DFT results

Crystal & Space group & Functional & Remark & Result \\
\hline
Ag$_{4}$NiTe$_{4}$ & P$\bar{1}$, triclinic & r²SCAN+rVV10 & - & V/N 22.7 Å^3/atom \\
Y$_{2}$CrZrO$_{6}$ & P2$_{1}$/c, monoclinic & DFT-r2SCAN & not an altermagnet & degree of spin polarisation of a current flowing in the best direction 0.00 %; maximal altermagnetic spin-splitting energy 0.00 eV; avg. altermagnetic splitting ΔE$_{avg}$ 0.000 eV \\
NbAl$_{2}$C$_{3}$ & R$\bar{3}$m, rhombohedral & r²SCAN+rVV10 & - & crystallographic density D$_{x}$ 4.30 g cm⁻³; energy above the convex hull of competing phases 245 meV/atom; cohesive energy per atom 6.34 eV per atom; electronic DOS g(E$_{F}$) 0.08 per eV per atom \\
LaCrCoSi$_{2}$(103) & P4/nmm, tetragonal & DFT-PBEsol & - & surface energy σ 1.60 J/m^2 \\